Calculated properties

Task: estimate the LAK on r²SCAN geometries result for a Zn atom (bonded to 4 O at 1.95 to 2.01 Å) in amorphous InGaZnO_x (In/Ga/Zn molar ratio 4/2/3) (undefected host, quenched structure no. 5) (remark: such values missed their lab check; a learned potential made the glass).
Answer: ⁶⁷Zn C_Q 29.4 MHz

Task: estimate the HSE06 on r²SCAN geometries result for a Zn atom (bonded to 4 O at 1.90 to 2.00 Å) in low-density amorphous InGaZnO4 (4.75 g/cm³) (undefected host, quenched structure no. 3) (remark: such values missed their lab check; a learned potential made the glass).
Answer: ⁶⁷Zn C_Q 27.0 MHz

Q: What does r²SCAN give for a Zn atom (bonded to 4 O at 1.92 to 2.04 Å) in amorphous oxide of Ga and Zn in the atomic ratio 1:5 (undefected host, quenched structure no. 1) (remark: such values missed their lab check; a learned potential made the glass)?
A: The ⁶⁷Zn C_Q is 18.4 MHz and the EFG tensor asymmetry is 0.38.

Q: What does LAK on r²SCAN geometries give for a Zn atom (bonded to 5 O; to 4 O without the defect; 3.72 Å from the defect) at an O vacancy holding one H (charge +1; as H on metal; the missing O was bonded to 2 In and 1 Zn; nearest metals In at 1.8 Å, Zn at 1.9 Å, In at 2.1 Å, In at 3.3 Å and Zn at 3.4 Å) in amorphous InGaZnO_x (In/Ga/Zn molar ratio 3/1/1) (remark: such values missed their lab check; a learned potential made the glass; includes a lasting rearrangement of the glass)?
A: The ⁶⁷Zn C_Q is -17.4 MHz.

Task: estimate the HSE06 on r²SCAN geometries result for a Zn atom (bonded to 4 O; to 3 O without the defect; 2.60 Å from the defect) at an O vacancy holding two H (charge +2; as one H on metal and a hydroxyl; the missing O was bonded to 2 In and 2 Zn; nearest metals Zn at 1.8 Å, Zn at 2.3 Å, In at 2.5 Å, In at 2.6 Å and Zn at 2.8 Å) in amorphous oxide of In and Zn in the atomic ratio 1:3 (remark: such values missed their lab check; a learned potential made the glass).
Answer: ⁶⁷Zn C_Q 40.2 MHz

Task: estimate the r²SCAN result for a Zn atom (bonded to 4 O and 1 H; to 4 O without the defect; 1.91 Å from the defect) at interstitial H (charge -1; as H on metal; nearest metals In at 1.9 Å, Zn at 1.9 Å, Zn at 3.0 Å, In at 3.1 Å and In at 3.3 Å) in amorphous In-Ga-Zn oxide (In:Ga:Zn = 5:1:6) (remark: such values missed their lab check; a learned potential made the glass; usually not the lowest form at this charge).
Answer: ⁶⁷Zn C_Q -17.2 MHz and EFG tensor asymmetry 0.60

Q: What does HSE06 on r²SCAN geometries give for a Zn atom (bonded to 5 O at 1.99 to 2.47 Å) in amorphous In-Ga-Zn oxide (In:Ga:Zn = 2:1:1) (defect-free, quenched sample 6) (remark: such values missed their lab check; a learned potential made the glass)?
A: The ⁶⁷Zn C_Q is -7.1 MHz.

Task: estimate the HSE06 on r²SCAN geometries result for a Zn atom (bonded to 4 O; 3.89 Å from the defect) at an O vacancy (charge +2; the missing O was bonded to 1 In and 3 Zn; nearest metals Zn at 2.0 Å, Zn at 2.3 Å, In at 2.4 Å, Zn at 2.6 Å and Zn at 3.3 Å) in amorphous InGaZnO_x (In/Ga/Zn molar ratio 1/1/4) (remark: such values missed their lab check; a learned potential made the glass).
Answer: ⁶⁷Zn C_Q 18.8 MHz

Q: What does LAK on r²SCAN geometries give for a Zn atom (bonded to 4 O; 3.08 Å from the defect) at an O vacancy (charge +2; the missing O was bonded to 2 Ga and 1 Zn; nearest metals Ga at 2.1 Å, Zn at 2.4 Å, Zn at 3.1 Å, Ga at 3.2 Å and Zn at 3.5 Å) in amorphous InGaZnO_x (In/Ga/Zn molar ratio 1/1/2) (remark: such values missed their lab check; a learned potential made the glass)?
A: The ⁶⁷Zn C_Q is -17.4 MHz.

Q: What does LAK on r²SCAN geometries give for a Zn atom (neighbours O at 1.85, 1.89 and 1.95 Å; nearest metal Zn at 2.57 Å; 2.62 Å from the defect) at an O vacancy (charge +2; the missing O was bonded to 1 Ga and 3 Zn; nearest metals Zn at 2.1 Å, Ga at 2.3 Å, Zn at 2.5 Å, Zn at 2.6 Å and Zn at 3.1 Å) in amorphous InGaZnO_x (In/Ga/Zn molar ratio 1/3/6) (remark: such values missed their lab check; a learned potential made the glass; includes a lasting rearrangement of the glass)?
A: The ⁶⁷Zn C_Q is 48.9 MHz and the EFG tensor asymmetry is 0.48.